DFT results

Formula; Space group; Theory; Result
Ti3Rh2Pt2; No. 12; r²SCAN; "imaginary part of the interband dielectric function at 0.5 eV 55; imaginary part of the interband dielectric function at 0.75 eV 46; imaginary part of the interband dielectric function at 1 eV 44; imaginary part of the interband dielectric function at 1.25 eV 32; imaginary part of the interband dielectric function at 1.5 eV 27; imaginary part of the interband dielectric function at 2 eV 27"
La2Ni4CuP3; No. 115; r²SCAN; "imaginary part of the interband dielectric function at 0.5 eV 62; imaginary part of the interband dielectric function at 0.75 eV 33; imaginary part of the interband dielectric function at 1 eV 21; imaginary part of the interband dielectric function at 1.25 eV 20; imaginary part of the interband dielectric function at 1.5 eV 20; imaginary part of the interband dielectric function at 2 eV 15"
MgTi2In3; No. 123; r²SCAN; "imaginary part of the interband dielectric function at 0.5 eV 50; imaginary part of the interband dielectric function at 0.75 eV 55; imaginary part of the interband dielectric function at 1 eV 34; imaginary part of the interband dielectric function at 1.25 eV 29; imaginary part of the interband dielectric function at 1.5 eV 23; imaginary part of the interband dielectric function at 2 eV 27"
V2Ru; No. 63; r²SCAN; "imaginary part of the interband dielectric function at 3 eV 33; imaginary part of the interband dielectric function at 5 eV 12"
Rh5Ir3; No. 25; r²SCAN; "imaginary part of the interband dielectric function at 0.5 eV 148; imaginary part of the interband dielectric function at 0.75 eV 77; imaginary part of the interband dielectric function at 1 eV 54; imaginary part of the interband dielectric function at 1.25 eV 48; imaginary part of the interband dielectric function at 1.5 eV 47; imaginary part of the interband dielectric function at 2 eV 35"
HfIr2Si2; No. 129; r²SCAN; "imaginary part of the interband dielectric function at 3 eV 17; imaginary part of the interband dielectric function at 5 eV 9.7"
Nb5Ga4; No. 193; r²SCAN; "imaginary part of the interband dielectric function at 0.5 eV 60; imaginary part of the interband dielectric function at 0.75 eV 47; imaginary part of the interband dielectric function at 1 eV 40; imaginary part of the interband dielectric function at 1.25 eV 36; imaginary part of the interband dielectric function at 1.5 eV 33; imaginary part of the interband dielectric function at 2 eV 21"
Ag2Zn2Ga5; No. 2; r²SCAN; "imaginary part of the interband dielectric function at 3 eV 13; imaginary part of the interband dielectric function at 5 eV 2.9"
Ni2S; No. 15; r²SCAN; "imaginary part of the interband dielectric function at 3 eV 9.2; imaginary part of the interband dielectric function at 5 eV 4.7"
Mg3RhIn; No. 12; r²SCAN; "imaginary part of the interband dielectric function at 3 eV 13; imaginary part of the interband dielectric function at 5 eV 3.9"
BaAg2P2; No. 139; r²SCAN; "imaginary part of the interband dielectric function at 0.5 eV 12; imaginary part of the interband dielectric function at 0.75 eV 10; imaginary part of the interband dielectric function at 1 eV 8.9; imaginary part of the interband dielectric function at 1.25 eV 8.5; imaginary part of the interband dielectric function at 1.5 eV 11; imaginary part of the interband dielectric function at 2 eV 12"
Nb3InC; No. 63; r²SCAN; "imaginary part of the interband dielectric function at 3 eV 17; imaginary part of the interband dielectric function at 5 eV 9.4"